Calculated properties

the surface step NH$_{3}$* + F* → NH$_{2}$* + HF* on an Ir(211) slab carrying 12.8 preadsorbed F atoms per nm² (A = 1.09 nm²) was studied in rev-vdW-DF2 (remark: this method missed its lab check on clean surfaces' barriers; the layer rearranges into a higher form than its reference, and a lower one may exist; an adsorbed state may be short-lived), where its E$_{a}$ of the reverse step, with the products adsorbed apart as the reference equals 0.74 eV.

Within r2SCAN+rVV10//rev-vdW-DF2, the reaction SiCl* → Cl* + Si* on Si-terminated tetragonal WSi2(112) precovered with 14.5 Si per nm² (A = 1.24 nm²) (remark: the same calculation in rev-vdW-DF2 missed its lab check on clean surfaces' barriers; the surface itself rearranges; the search may have missed a lower arrangement of the layer) is found to have an E$_{a}$ of the reverse step, with the products adsorbed apart as the reference of 1.23 eV and a change in transition-state energy from the clean surface, with both energies relative to the gas of 0.19 eV.

Within optB88-vdW//rev-vdW-DF2, cleavage of SiH$_{3}$CH$_{3}$* into SiH$_{2}$CH$_{3}$* and H* on CsCl-structured RuSi(110) with Ru/Si termination and 7.2 preadsorbed Cl per nm² (A = 0.97 nm²) (remark: the same calculation in rev-vdW-DF2 missed its lab check on clean surfaces' barriers; the surface itself rearranges; the layer rearranges into a higher form than its reference, and a lower one may exist) is found to have an E$_{a}$ of the reverse step, with the products adsorbed apart as the reference of 0.35 eV, an apparent activation energy relative to the gas-phase reactant of -0.42 eV and a change in transition-state energy from the clean surface, with both energies relative to the gas of 0.68 eV.

Within RPBE//rev-vdW-DF2, dissociation of adsorbed SiH$_{3}$Cl into SiH$_{2}$Cl* and H* on Si-terminated TaSi$_{2}$(10$\bar{1}$2) bearing 3.9 N(CH$_{3}$)$_{2}$ per nm² (A = 1.53 nm²) (remark: the surface itself rearranges; the layer rearranges into a higher form than its reference, and a lower one may exist; the saddle has no imaginary mode on a rigid slab) is found to have an E$_{a}$ of the reverse step, with the products adsorbed apart as the reference of 0.44 eV.

Within RPBE//rev-vdW-DF2, N$_{2}$O* → NO* + N* on Cp-precovered Mo(110) (2.3 Cp/nm²) (A = 1.75 nm²) is found to have an E$_{a}$ of the reverse step, with the products adsorbed apart as the reference of 2.21 eV and an apparent activation energy relative to the gas-phase reactant of -1.50 eV.

Within RPBE//rev-vdW-DF2, the reaction Si3H8* → SiH3SiH2* + SiH3* on Ni-terminated δ-Ni2Si(100) (axes b < a < c) precovered with 5.7 Cl per nm² (A = 1.05 nm²) (remark: the layer rearranges into a higher form than its reference, and a lower one may exist; an adsorbate has partly split; only an estimate, as no saddle converged) is found to have an E$_{a}$ of the reverse step, with the products adsorbed apart as the reference of 1.83 eV.

SiHCl$_{3}$* → SiHCl$_{2}$* + Cl* on I-precovered, Si-terminated tetragonal MoSi$_{2}$(112) (5.6 I/nm²) (A = 1.24 nm²) was studied in optB88-vdW//rev-vdW-DF2 (remark: the same calculation in rev-vdW-DF2 missed its lab check on clean surfaces' barriers; the surface itself rearranges; the layer rearranges into a higher form than its reference, and a lower one may exist; the barrier may be too high, as the path starts above the reactants' lowest state; the search may have missed a lower arrangement of the layer), where its E$_{a}$ of the reverse step, with the products adsorbed apart as the reference equals 1.16 eV.

the surface step CH$_{3}$C(C)NCCHN(ads) → CH$_{3}$C(C)NC(ads) + HCN(ads) on Al/Co-terminated CoAl(110) with a preadsorbed I coverage of 2.2 nm⁻² (A = 0.91 nm²) was studied in r2SCAN+rVV10//rev-vdW-DF2 (remark: the same calculation in rev-vdW-DF2 missed its lab check on clean surfaces' barriers; the energy of spin polarization is rev-vdW-DF2's; the barrier may be too high, as the path starts above the reactants' lowest state; the program warned about an electronic state; the slab's lower magnetic state isn't used), where its E$_{a}$ of the reverse step, with the products adsorbed apart as the reference equals 2.30 eV.

Within rev-vdW-DF2, the HCOOH* → HCO* + OH* step on p-cymene-precovered Ru(0001) (0.6 cymene nm⁻²) (1.59 nm² cell, cymene: p-cymene) (remark: this method missed its lab check on clean surfaces' barriers; an adsorbed state may be short-lived) is found to have an E$_{a}$ of the reverse step, with the products adsorbed apart as the reference of 0.73 eV.

Within RPBE//rev-vdW-DF2, SiH$_{4}$(ads) → SiH$_{3}$(ads) + H(ads) on Me-amd-precovered (1.9 nm⁻²) Ni/Si-terminated NiSi(111) (1.54 nm² cell, Me-amd: N,N'-dimethylacetamidinate) (remark: the layer rearranges into a higher form than its reference, and a lower one may exist; the search may have missed a lower arrangement of the layer) is found to have an E$_{a}$ of the reverse step, with the products adsorbed apart as the reference of 1.88 eV.